PBEsol run on WTaN in P31m, substitutional C on the N site (site 2 of 2), on 1 of 9 sublattice sites finished: substitution energy E_sub = 0.7 eV